Computed values

formula  theory  frequency of the lowest Γ-point optical mode (negative values denote imaginary frequencies) [1/cm]
wurtzite InSb  SevenNet-l3i5 (machine-learned potential)  25.51